Simulation summary

vdW-DF2 gives a (100) film of SrZnAsF (about 8 Å thick, with Sb for the outermost As) an electron affinity χ of 3.10 eV. HSE06 hybrid DFT gives the (100) surface of BaSn2Te3 (space group C2/c) (14.0 Å film) an electron affinity χ of 4.28 eV. r2SCAN meta-GGA predicts that a 2D form of Si2Se (space group No. 63) (layer count 3) has an electron affinity χ of 4.65 eV. r2SCAN+D4 predicts that the (010) face of AgBi2O3F (space group No. 11) (film 5.3 angstroms in thickness) has an electron affinity χ of 3.10 eV. DFT-LDA predicts that the (100) face of CsNaZnS2 (space group No. 15) (film 10.0 angstroms in thickness) has an electron affinity χ of 3.29 eV. r2SCAN meta-GGA gives the (100) face of CsNaSb (space group No. 139) (film 5.5 angstroms in thickness) an electron affinity χ of 1.49 eV. HSE06 hybrid DFT gives a 2D form of Sn4GeS5Se5 (remark: doubtful) an electron affinity χ of 5.44 eV. r2SCAN meta-GGA predicts that the (001) face of Li4SeO5 (space group No. 15) (film 11.6 angstroms in thickness) has an electron affinity χ of 2.27 eV. When SnO2 (P42/mnm) is measured, the electron affinity is 4.3 eV. DFT (PBEsol) gives the (101) face of cassiterite (SnO2) (film 13.3 angstroms in thickness) an electron affinity χ of 6.53 eV. HSEsol predicts that the (010) face of Ca2VO4 (space group No. 55) (film 9.2 angstroms in thickness) has an electron affinity χ of 1.10 eV. r2SCAN+D3(BJ)-ATM predicts that the (001) face of In2VO5 (space group No. 63) (film 10.3 angstroms in thickness) has an electron affinity χ of 4.50 eV. DFT-LDA predicts that a sheet of As2Se3 (space group P-3m1) (3 layers) has an electron affinity χ of 4.86 eV. HSE06 hybrid DFT predicts that the (010) face of CsVCl6 (space group No. 12) (film 6.9 angstroms in thickness) has an electron affinity χ of 5.76 eV. DFT (PBEsol) gives a sheet of MgSnGe2O6 (space group R3) (3 layers) (remark: doubtful) an electron affinity χ of 2.94 eV. r2SCAN meta-GGA predicts that a sheet of AgCoCl3 has an electron affinity χ of 5.10 eV. TASK predicts that a 2D form of Sb3AsS6 (remark: doubtful) has an electron affinity χ of 3.93 eV. PBEsol+D3 predicts that the (100) face of Zn4STe3 (space group No. 121) (film 11.8 angstroms in thickness) has an electron affinity χ of 3.67 eV. r2SCAN meta-GGA gives the (11-20) face of Mg2CdZnSe4 (space group No. 156) (film 6.3 angstroms in thickness) an electron affinity χ of 3.37 eV. SOGGA gives the (11-20) face of CsYCdBr6 (space group No. 149) (film 14.3 angstroms in thickness) an electron affinity χ of 3.70 eV. LDA+U gives the (110) face of Cs2NaCrF6 (space group No. 225) (film 9.2 angstroms in thickness) an electron affinity χ of 2.93 eV. HSE06 hybrid DFT predicts that the (001) face of CoPSe (space group No. 198) (film 8.3 angstroms in thickness) has an electron affinity χ of 4.57 eV. DFT (PBEsol) gives the (110) face of Pb4SnSeTe4 (space group No. 107) (film 12.7 angstroms in thickness) an electron affinity χ of 3.74 eV. DFT (PBEsol) gives the (010) face of Fr4RbBr5 (space group No. 71) (film 10.9 angstroms in thickness) an electron affinity χ of 1.71 eV. r2SCAN meta-GGA predicts that a (010) film of Ga3Al2NP4 (about 8 Å thick (on the ordered crystal's own axes), with As for the outermost P) has an electron affinity χ of 3.89 eV.